{"formula": "Ca4TiN4", "sg": "P-1", "case": "-1% uniaxial strain along [001]", "xc": "PBEsol", "harmonic mean of the directional hole effective masses [m₀]": 1.387, "E_strained − E_unstrained [meV per atom]": 0.433, "longitudinal stress in uniaxial tension (+) or compression (−) [GPa]": -0.811}
{"formula": "Mg₂Pb₃GeSn₂Se₈", "sg": "C2/m", "xc": "HSE06", "length of lattice vector a [Å]": 14.45, "unit-cell parameter b [Å]": 8.356, "unit cell dimension c [Å]": 8.380, "theoretical density [g cm⁻³]": 6.467, "mean NN distance [Å]": 2.898, "β (conventional cell) [degrees]": 125.1}
{"formula": "AsAlNSb", "sg": "P3m1", "xc": "LDA", "remark": "doubtful", "average Fermi velocity [10⁵ m/s]": 5.494}
{"formula": "Y₂PtZnO₆ (yttrium platinum zinc oxide)", "sg": "R3̄", "xc": "optB88-vdW", "calculated smallest direct gap [eV]": 2.050}